formula & symmetry & case & theory & remark & ΔE$_f$ [eV] \\
\hline
ordered SnS$_{0.75}$Se$_{0.5}$Te$_{0.75}$ & P3m1 & neutral S on the Sn site (site 2 of 4), 36-atom cell, from the pure elements & vdW-DF & doubtful: it includes the strain energy of another functional's geometry & 0.96 \\